First-principles data

Hf2TiMoSi2 (P21/m)
functional: DFT (PBE)
formation energy from the elements: -0.72 eV/atom